DFT results

alpha-cristobalite SiO2 (101) surface carrying 4.9 × 10¹⁴ single silanols/cm², band of the O-H stretch of hydrogen-bonded OH bonded to Si (the lower in wavenumber of 2 such; one mode per cell) at the reacting site after the step O-H* + Hf(OiPr)4 → O-Hf(OiPr)3* + iPrOH, 1.6 nm² cell | rev-vdW-DF2 (remark: the product may have lower forms) | mean length of the bonds involved in the stretch 1.002 Å